First-principles data

In5GaTeSe5, neutral antisite tellurium on the selenium sublattice (TeSe) (site 2 of 5) in a sheet, calculated in a cell of 36 atoms / BEEF-vdW / electron affinity (EA) 4.49 eV